First-principles data

## monoclinic Cr₄CuO₁₂ (C2, #5)
r2SCAN+U results
spin polarization of the current: 100 %

## rhombohedral Al₄PtRu₃ (R3̄m, #166)
r²SCAN results
stiffness coefficient c11: 398 GPa
stiffness coefficient c12: 136 GPa
stiffness coefficient c13: 134 GPa
stiffness coefficient c33: 394 GPa
stiffness coefficient c44: 134 GPa
stiffness coefficient c14: 4.5 GPa

## tetragonal Nb₈Sn (I4/mmm, #139)
r²SCAN results
stiffness coefficient c11: 195 GPa
stiffness coefficient c12: 166 GPa
stiffness coefficient c13: 137 GPa
stiffness coefficient c33: 232 GPa
stiffness coefficient c44: 45.3 GPa
stiffness coefficient c66: 26.4 GPa

## tetragonal Cu₂HfRh (I4/mmm, #139)
r²SCAN results
B_0: 180 GPa

## orthorhombic Ga₅Ir₆Zr (Cmmm, #65)
r²SCAN results
ħω_p: 4.79 eV
root-mean-square Fermi velocity: 7.41 ×10⁵ m/s
resistivity–mean free path product (ρλ): 16.3 ×10⁻¹⁶ Ω m²
lowest free-carrier plasma energy: 3.90 eV
largest intraband plasma frequency: 5.94 eV
resistivity scaling figure of merit ρλ for the best axis: 10.3 ×10⁻¹⁶ Ω m²

## rhombohedral MnNi₃ (R3̄m, #166)
r²SCAN results
n(Mn 3d) per atom summed over filled states: 5.7
occupied Mn 3d band center relative to the Fermi level: -2.47 eV
n(Ni 3d) per atom summed over filled states: 8.8
occupied Ni 3d band center relative to the Fermi level: -2.14 eV

## trigonal Cl₆RbSbSr (P312, #149)
r2SCAN+rVV10 results
DOS-weighted average of E − E_VBM over occupied Cl 3p states: -2.07 eV

## Pd4PtCu (P2/m)
r²SCAN results
mean Bader atomic volume of palladium: 14.8 Å3
mean Bader atomic volume of platinum: 16.9 Å3
mean Bader atomic volume of copper: 11.0 Å3